Computed values

- RuB2-type OsB2: PBEsol D(E) averaged from about 0.2 eV below to about 0.2 eV above EF 0.203 states/eV per atom
- L10 PdAu: r2SCAN (remark: doubtful) D(E) averaged from about 0.2 eV below to about 0.2 eV above EF 0.550 states/eV per atom
- Pt5NiSi3 [Amm2], (010) surface, 5.6 Å film: r2SCAN D(E) averaged from about 0.2 eV below to about 0.2 eV above EF 0.428 states/eV per atom
- 1T-CrTe2, 2D sheet, N = 5 layers: vdW-DF-C09 D(E) averaged from about 0.2 eV below to about 0.2 eV above EF 0.529 states/eV per atom, spin polarisation near the Fermi level 50.32 %, highest spin moment of any atom 2.715 μ_B